{"formula": "a-InGaZnO4 (cooling rate 3 K/ps)", "case": "O atom (bonded to 1 In and 2 Ga; 3.86 Å from the defect) at an O vacancy (charge +2; the missing O was bonded to 1 In, 1 Ga and 1 Zn; nearest metals Zn at 2.3 Å, Zn at 2.8 Å, Ga at 3.0 Å, Ga at 3.0 Å and In at 3.2 Å)", "xc": "HSE06 on r2SCAN geometries", "remark": "such values missed their lab check; a learned potential made the glass", "electric quadrupole coupling constant C_Q of the O-17 nucleus [MHz]": 4.16}
{"formula": "amorphous SiO2 with 4.1 OH per nm²", "case": "reaction [C2H3O2]* + MoOF4 → F* + [C2H3O2]MoOF3 at a full inhibitor layer of acetic acid (bound by AcOH + OH* → C2H3O2* + H2O; 3.4 per nm²), 1.45 nm² cell", "xc": "rev-vdW-DF2//r2SCAN+rVV10", "remark": "not checked against measurements; one patch of a glass that a learned potential made; the slab has a lower form", "reaction energy with the products still adsorbed, referenced to the separated reactants [eV]": -0.98, "energy of the separated products relative to the separated reactants [eV]": -0.21}